DFT results

With revTPSS, we obtain for MgSn₃O₄ (space group Pmm2) a hole mass (harmonic mean over directions) of 0.591 m_e.

Calculations on Bi4I3Br (space group Cm) with r²SCAN+D3(BJ) yield a hole mass (harmonic mean over directions) of 0.610 m_e and an energy of mixing from BiI and BiBr in the C2/m structure of 4.409 meV/atom.